Compound, Space group, Case, Theory, Remark, Result
amorphous In-Ga-Zn oxide (In:Ga:Zn = 1:1:2), -, "O atom (bonded to 2 Ga and 2 Zn; to 2 Ga and 1 Zn without the defect; 3.24 Å from the defect) at an O vacancy (charge 0; the missing O was bonded to 1 In and 2 Ga; nearest metals Ga at 1.5 Å, Ga at 1.6 Å, In at 2.3 Å, Zn at 3.1 Å and Ga at 3.4 Å)", HSE06 on r2SCAN geometries, such values missed their lab check; a learned potential made the glass, ¹⁷O QCC (C_Q) 3.31 MHz
"aqueous conversion of [Ga(C4H4O6)(H2O)4]⁺ (octahedral, singlet, ligand bound by 1 alcohol O and 1 carboxyl O, protonated at alcohol O and carboxyl O) to [Ga(C4H4O6)(H2O)3]⁺ (octahedral, singlet, ligand bound by 1 alcohol OH and 2 carboxyl O, protonated at alcohol O and coordinated alcohol O)", -, "balanced by liquid water; ligand, in any protonation state: L-tartrate", LC-ωPBE-D3(BJ)/SMD//B3LYP-D4 with no outer waters, not checked against measurements, change in standard Gibbs free energy at 25 °C -0.3 kJ/mol
planar-constrained hexagonal h-GaN with 25% of the cations replaced by Mg and 25% by Ti, -, "zero external stress, random alloy modelled by one Ga24Mg12Ti12N48 SQS", r2SCAN+rVV10, -, cell volume per cation 22.41 Å³; c/a ratio 1.292
the gas-phase reaction Ru(cymene) + Si(NH2)4 → RuH(NHSi(NH2)3)(cymene), -, second reactant: a molecular model of an amino group; surface modeled: silicon nitride; cymene: p-cymene, transition-state theory with Eckart tunneling on PW6B95-D3(BJ)//ωB97X-D3(BJ) (ωB97X-V for some structures), "not checked against measurements; another of the model's groups binds in the highest saddle, which may lie too low; needs a change of spin, so may be far slower; overstated, as the saddle lies below the reactants", base-10 logarithm of the bimolecular rate constant in cm³ molecule⁻¹ s⁻¹ for the singlet path at 100 °C in the high-pressure limit -9.6; base-10 logarithm of the bimolecular rate constant in cm³ molecule⁻¹ s⁻¹ for the singlet path at 200 °C in the high-pressure limit -9.5; base-10 logarithm of the bimolecular rate constant in cm³ molecule⁻¹ s⁻¹ for the singlet path at 300 °C in the high-pressure limit -9.6; base-10 logarithm of the bimolecular rate constant in cm³ molecule⁻¹ s⁻¹ for the singlet path at 400 °C in the high-pressure limit -10.2
OH-terminated amorphous SiO2 (4.1 OH nm⁻²), -, "reaction [C4H10O2Si]H* + RuO4 → [C4H10O2Si]ORuO2(OH)* at a full inhibitor layer of butyltrihydroxysilane (bound by Si(nBu)(OH)3 + H* → SiC4H11O2* + H2O; 2.8 per nm²), less one molecule per cell,, 1.45 nm² slab cell, gas phase at 10 Pa", transition-state theory on optB88-vdW//r2SCAN+rVV10, not checked against measurements; an unconfirmed saddle; one patch of a glass that a learned potential made; the slab has a lower form; with estimated vibrations, "activation energy of the reaction from the adsorbed state, from the local Arrhenius slope at 250 °C 1.05 eV; lg(k/s⁻¹) for the reaction starting from the adsorbed state, 250 °C 1.5; log10(k_rev/s⁻¹) at 250 °C -3.5; log10 of the reactive sticking coefficient at 250 °C -7.9"
the aqueous cleavage of the Si-N bond of Si(NH2)3-NHSi(CH3)3 (a cluster model of SiCN) by water, -, "3 further explicit waters, in pure water, associative path", ωB97M-V/SMD//B3LYP-D4, this method missed its lab check; ωB97M-V's Si-N barriers are far below those from measured etch rates, Δ‡G at 25 °C (greatest increase from the reactants or any preceding local minimum) 78.3 kJ/mol; log10 of the pseudo-first-order Eyring rate constant per bond in s⁻¹ at 25 °C in pure water -0.9
"InGaZnO4 (amorphous, low density, 4.75 g/cm³)", -, "Zn atom (bonded to 4 O; to 3 O without the defect; 2.43 Å from the defect) at interstitial H (charge +1; as a hydroxyl; nearest metals Zn at 2.4 Å, In at 2.5 Å, Zn at 2.6 Å, Ga at 3.3 Å and Ga at 3.7 Å)", r2SCAN, "such values missed their lab check; a learned potential made the glass; the sign means little, as η is near 1", ⁶⁷Zn quadrupole coupling C_Q (eQV_zz/h) -24.2 MHz; EFG asymmetry parameter η 0.91
gaseous Se(NH2)2, -, name: diamidoselenium, ωB97M-V//ωB97X-D3(BJ), -, cation relaxation energy (E_relaxed − E_neutral geometry) -0.82 eV
gas-phase reaction SiCl3N(C(CH3)(NCH(CH3)2))(CH(CH3)2) → CH3CH(CH3)NC(CH3)NC(CH3)CH3 + SiHCl3, -, -, transition-state theory on r2SCAN-D4//PBE0-D3(BJ) with Lindemann falloff, the same calculation in ωB97M-V missed its lab check on main-group rates, "common logarithm of the gas-phase rate coefficient in s⁻¹ at 300 °C, N2 pressure 100 Pa -5.1"
AgCl(100), -, "reaction Ag(SMe2)* + Cl* → Ag vacancy + AgCl(SMe2)(g) at a top Ag atom (originally bonded to 4 Cl), 1.81 nm² cell", HSE06-D3(BJ)//r2SCAN+rVV10, "not checked against measurements; the whole slab distorted, so it may not be the real surface", E_des of the etch product 2.49 eV
gaseous ZrCl3(hfac), -, hfac: hexafluoroacetylacetonato, PBE0-D3(BJ), -, permanent dipole moment 3.66 D; HOMO level -8.96 eV; computed H-L gap 5.02 eV; zero-point vibrational energy 186.8 kJ/mol; absolute entropy at 298 K (standard state) 594 J/(mol K); calculated harmonic wavenumber of the strongest IR absorption band 1249 cm-1
D022-TiGa3, I4/mmm, "(111) top surface, current along [1-10], single crystal with fully diffuse surfaces", r2SCAN + a Boltzmann size-effect model, not checked against measurements; its bulk resistivity comes from a calculation that missed its lab check, electrical resistivity as a 5 nm thin film at 295 K 18.2 μΩ·cm; electrical resistivity as a 10 nm thin film at 295 K 14.9 μΩ·cm; electrical resistivity as a 20 nm thin film at 295 K 13.1 μΩ·cm
CH3CCHCCH2(ads) → CH2CCHCCH2(ads) + H(ads) on Al-terminated θ-phase CuAl2(001), -, -, rev-vdW-DF2, not checked against measurements, reaction energy for separately adsorbed reactants and products 0.58 eV
an isolated pair of neutral I and Ir atoms, -, "lowest electronic state found, relative to the separate atoms", scalar-relativistic Hartree-Fock, "not checked against measurements; lacks spin-orbit coupling, which matters here", E_int at R = 1.2 Å 141.1 eV; E_int at R = 1.3 Å 92.29 eV; E_int at R = 1.4 Å 59.58 eV; E_int at R = 1.5 Å 38.38 eV; E_int at R = 1.6 Å 24.53 eV; E_int at R = 1.8 Å 9.488 eV
[Ru(NH3)2(OH)(H2O)3]2+ in water, -, "octahedral, S = 1/2", ωB97M-V/SMD//B3LYP-D4 with no outer waters, -, "HOMO energy -9.388 eV; LUMO energy level (E_LUMO, potentially a diffuse state) -0.589 eV; solvation energy ΔE_solv in implicit solvent -926.4 kJ/mol; dipole moment μ about the centre of mass 9.16 D"
O at the Ir(111)/3C-SiC(111) coincidence interface with Si-terminated SiC, -, "A = 0.77 nm² per solute, coincidence lattice of 4:3 surface meshes, azimuthal rotation 30°, SiC strained by 1.9% and 1.9%", r2SCAN, "this method missed its lab check; an idealized interface, with no sites tried inside the SiC; the conductor would break within itself first", "free-surface minus interface segregation energy per solute atom (Rice-Wang, negative = embrittling), with the solute on the Ir fracture surface -1.31 eV; areal change in interface separation energy caused by the solute, solute left on the Ir surface -0.27 J m-2"